Simulation summary

GGA-PBEsol gives In4GaP4Bi (R3m, No. 160) (-3% biaxial strain in the (0001) plane, other dimensions held) a density of states within about 0.2 eV of the Fermi level of 0.181 states/eV per atom, an energy relative to the unstrained cell of 20.90 meV/atom and a mean in-plane stress, positive in tension of -4.452 GPa.
N12 predicts that Sc2Zr3Co2 (C2/m, No. 12) (at 6 GPa) has a density of states within about 0.2 eV of the Fermi level of 1.163 states/eV per atom.